Calculated properties

Task: estimate the LAK result for chalcopyrite silver gallium sulfide [I-42d] (remark: doubtful: it includes the strain energy of another functional's geometry).
Answer: energy relative to the Pmn21 structure -117.3 meV/atom